rhombohedral Sb$_2$Se$_2$Te (No. 166) (sheared by +4.5% between the [11$\bar{2}$0] and [0001] axes) was studied in rVV10 (remark: doubtful: the gap is so narrow that the bands may be crossed or inverted), where its theoretical bandgap energy equals 0.11 eV.

CdZn2HgSTe3 (Amm2) was studied in HISS, where its theoretical bandgap energy equals 1.27 eV.

Within PBEsol+DMFT, tetragonal Al$_2$PdSe$_4$ (No. 111) is found to have a theoretical bandgap energy of 0.00 eV.

Within TASK, MgZn4S4Se (R3m) (on the lattice of CdZn4S4Se) is found to have a theoretical bandgap energy of 3.39 eV.

orthorhombic AlPd$_2$Mg$_2$ (No. 71) (under uniaxial strain of +0.5% in the [001] direction) was studied in DFT-HSE06, where its theoretical bandgap energy equals 0.00 eV.

Within MS2, tetragonal NbGaO$_4$ (No. 119) (keeping the AlNbO$_4$ lattice) is found to have a theoretical bandgap energy of 2.15 eV.

monoclinic ordered Na$_{0.5}$Li$_{0.5}$AuF$_4$ (No. 12) was studied in PBE0, where its theoretical bandgap energy equals 5.32 eV.

Within DSH, ScAl2N3 (P-6m2) (+0.75% uniaxial strain along [1-100]) is found to have a theoretical bandgap energy of 4.04 eV.